First-principles data

Q: What does DFT-r2SCAN give for a neutral Ge vacancy (V_Ge) (site 2 of 2) in Zr2Ge (P31m) (27-atom cell)?
A: The mean outward relaxation of the nearest neighbours around the defect is 0.013 angstrom and the maximum host-atom displacement is 0.177 angstrom.

Task: estimate the DFT-r2SCAN result for Hf2TaGe6 (C222).
Answer: DOS within ~0.2 eV of E_F 0.265 states/eV per atom

Q: What does DFT-HSE06 give for a (100) slab of CrRu3 (Pmmn) (8.4 Å film)?
A: The DOS within ~0.2 eV of E_F is 0.673 states/eV per atom.

Task: estimate the TM result for a (010) slab of SrPt2InSb (P2_1/m) (6.8 Å film) (remark: doubtful: it includes the strain energy of another functional's geometry).
Answer: surface energy 1.1 J/m²

Task: estimate the HSE06+D3(BJ) result for TiHfTaSe6 (Cm) (remark: doubtful: it includes the strain energy of another functional's geometry).
Answer: ΔE_f -1.2 eV atom⁻¹

Q: What does HISS give for a (100) slab of CaRhSi (P4/nmm) (10.2 Å film) (remark: doubtful: it includes the strain energy of another functional's geometry)?
A: The surface energy is 1.2 J/m².

Q: What does DFT-PBEsol give for Ba2Zn2Se3S (Pm)?
A: The bulk modulus K is 27 GPa.

Task: estimate the DFT-r2SCAN result for a (11-20) slab of GdGa2 (P6/mmm) (4.2 Å film).
Answer: net spin moment 2.5 μ_B/atom

Task: estimate the DFT-r2SCAN result for a film, in (10-10) orientation, of Pt (about 10 Å thick).
Answer: DOS within ~0.2 eV of E_F 1.289 states/eV per atom

Task: estimate the DFT (LDA) result for a neutral Sn vacancy (V_Sn) (next to 2 Ge and 2 Si) in SnGe2Si4 (Imm2) (28-atom cell, from the pure elements) (remark: doubtful: it includes the strain energy of another functional's geometry).
Answer: defect formation energy 2.8 eV

Q: What does DFT-PBEsol give for NbW3 (Fm-3m)?
A: The C44 is 115.8 GPa, the ν (Hill average) is 0.304, the aggregate compressional wave velocity V_P is 5.259 km/s, the transverse sound velocity v_t of the polycrystalline aggregate is 2.793 km/s and the elastic Debye temperature θ_D is 368.4 K.

Q: What does DFT-r2SCAN give for Ca2Sc2AlZn7 (Cmm2) (close pair) (remark: doubtful)?
A: The energy change ΔE on forming the pair from isolated defects is -0.001 eV.